PBE predicts that Pb5STe4 [I4/mmm, #139] (under an applied pressure of 2 GPa) has an average electron effective mass of 0.18 m0.
optB88-vdW predicts that a sheet of ZrSSe (+1% biaxial strain in its plane) has an average electron effective mass of 0.48 m0.
GLLB-SC predicts that 3C-SiC [F-43m] (+3% biaxial strain in the (111) plane, other dimensions held) has an average electron effective mass of 0.31 m0. Measurements on unstrained SiC (3C, F-43m) find an electron mass of 0.32 m_e (conductivity).
PBEsol predicts that InGa4YN6 [P3m1] (-1.5% biaxial strain in the (0001) plane) has an average electron effective mass of 0.15 m0.
PBE gives β-germanium nitride [P63/m, #176] (+1% biaxial strain parallel to (0001)) an average electron effective mass of 0.24 m0.
RPBE predicts that scandium niobate [P-4m2, #115] (remark: doubtful) has an average electron effective mass of 0.61 m0.
PBE gives RbZn2BO3Cl2 [R32, #155] an average electron effective mass of 0.49 m0.
PBE+D3(BJ) predicts that YAgSeTe [R3m, #160] has an average electron effective mass of 0.73 m0.
AM05 gives lithium metathioborate [R3m, #160] an average electron effective mass of 0.45 m0.
PBE predicts that InGaO3 [R32, #155] (-1.5% biaxial strain parallel to (11-20)) has an average electron effective mass of 0.17 m0.
r2SCAN predicts that orthorhombic sodium tetrafluoroborate has an average electron effective mass of 0.63 m0.
r2SCAN predicts that corundum-type Mg4Ta2O9 [P-3c1, #165] (+1.2% biaxial strain parallel to (11-20)) has an average electron effective mass of 1.38 m0.
LDA gives MnI2 [C2/m] (-0.8% uniaxial strain along [010]) (remark: doubtful) an average electron effective mass of 1.10 m0.
LDA predicts that titanium dioxide-II (+2% biaxial strain parallel to (100)) has an average electron effective mass of 1.79 m0. Experimentally, unstrained TiO2 (anatase, I41/amd) has an electron mass of 1 m_e (single crystal).
AM05 gives InGaAl2P4 [P-4m2, #115] (remark: doubtful) an average electron effective mass of 0.31 m0.
GLLB-SC predicts that beta-tridymite silica has an average electron effective mass of 0.62 m0. Measurements on SiO2 (amorphous) find an electron mass of 0.5 m_e (film, tunnelling effective mass, thermally grown thin oxide, Fowler-Nordheim tunnelling).
PBE predicts that SnSiC2 [P-4m2] (+0.8% uniaxial strain along [100]) has an average electron effective mass of 0.31 m0.
PBE gives rhombohedral perovskite mercury titanate [R-3c, #167] (uniaxially strained by +2% along [1-100]) an average electron effective mass of 0.44 m0.
r2SCAN gives BeLu2P2S [P-6m2, #187] an average electron effective mass of 0.57 m0.
r2SCAN+rVV10 gives HfZr3Se8 [P-4m2, #115] an average electron effective mass of 0.54 m0.
PBE gives Ge2Sc2S2Te3 [Cm] (at 6 GPa) (remark: doubtful: the gap is so narrow that the bands may be inverted) an average electron effective mass of 0.47 m0.
PBEsol gives Ti2ZrSnO8 [I-4] (+1.2% uniaxial strain along [001]) an average electron effective mass of 1.19 m0.
r2SCAN predicts that ZnBeSeTe [P3m1] has an average electron effective mass of 0.18 m0.
WC gives HfZrO4 [P21/m] (-1% biaxial strain in the (010) plane) (remark: doubtful: the differences between the cells may be largely numerical noise or rounding) an average electron effective mass of 0.81 m0.
PBE gives barium carbonate [Pnma, #62] an average electron effective mass of 0.59 m0.
PBE predicts that potassium hexaiodoplatinate [Fm-3m, #225] has an average electron effective mass of 0.34 m0.
PBEsol predicts that germanium diselenide [I-42d, #122] (remark: doubtful) has an average electron effective mass of 0.53 m0.
PBE gives GeSi3 [P3m1, #156] (-3% biaxial strain parallel to (0001)) (remark: doubtful: the gap is so narrow that the bands may be inverted) an average electron effective mass of 0.25 m0.
PBE+D3 predicts that Al4TeSeS2 [P3m1] has an average electron effective mass of 0.49 m0.
LAK gives Rb2HgF4 [I4/mmm, #139] (under an applied pressure of 2 GPa) an average electron effective mass of 0.57 m0.
PBE gives Sr2HfTiO6 [I4/m, #87] (remark: doubtful) an average electron effective mass of 0.77 m0.
vdW-DF predicts that Zn2HfSiO6 [R3, #146] has an average electron effective mass of 0.36 m0.